Computed values

formula & system & theory & maximum pull-back force F$_{max}$(SiO) [eV/Å] & SiO rise at max. force [Å] & ejection angle from the surface normal as the SiO clears the surface [deg] & in-plane translational energy of SiO on leaving the surface [eV] & internal kinetic energy E$_{kin}$,int of SiO on clearing the surface [eV] & instantaneous kinetic energy of the substrate atoms as the SiO breaks clear [eV] \\
\hline
initially bare β-Si3N4(10-10), then modified (2 N replaced by 3 O: 3.0 per nm²) & recoil ejection of SiO from the surface, kick along the outward normal to the group SiO as a whole with ligands that it shared with its neighbours, which has 1 Si-N, 2 Si-O and 1 O-Si bonds to the surface and whose Si lies 1.04 Å below the highest atom, 1.32 nm² cell at 0 K, one trajectory after a recoil of 20.83 eV & r2SCAN molecular dynamics & 14.41 & 0.71 & 11 & 0.02 & 1.07 & 4.62 \\